Calculated properties

r²SCAN+rVV10 run on α-As2Te3 (C2/m), neutral vacancy on the arsenic sublattice (VAs), 4i site at (0.12, 0, 0.44), As-rich conditions finished: formation energy = 1.30 eV
r²SCAN+rVV10 run on Sb8Te9 (R-3m), neutral vacancy on the tellurium sublattice (VTe), Wyckoff position 6c at (0, 0, 0.06), Te-rich limit finished: formation energy = 1.58 eV
r2SCAN run on RbUO2(NO3)3 (R-3c), neutral Rb vacancy, Rb-rich finished: formation energy = 6.94 eV
r2SCAN run on La3TaO7 (lanthanum tantalum oxide) (P-1), neutral vacancy on the oxygen sublattice (VO), 2i site at (0.06, 0.98, 0.25), O-rich conditions finished: formation energy = 6.63 eV
r2SCAN run on W2C (tungsten carbide) (Pbcn), neutral vacancy on the tungsten sublattice (VW), μ_W at the W-rich limit finished: formation energy = 1.67 eV
r²SCAN+U run on BaCo2(AsO4)2 (R-3), neutral vacancy on the arsenic sublattice (VAs), μ_As at the As-rich limit finished: formation energy = 7.94 eV
r2SCAN run on Mg6GaO8 (magnesium gallium oxide) (Fm-3m), neutral vacancy on the oxygen sublattice (VO), in the oxygen-rich limit, 24e position at fractional coordinates 0.23, 0, 0 finished: formation energy = 0.47 eV
r2SCAN run on SnGe3O8 (Immm), neutral Sn vacancy, Sn-rich finished: formation energy = 11.38 eV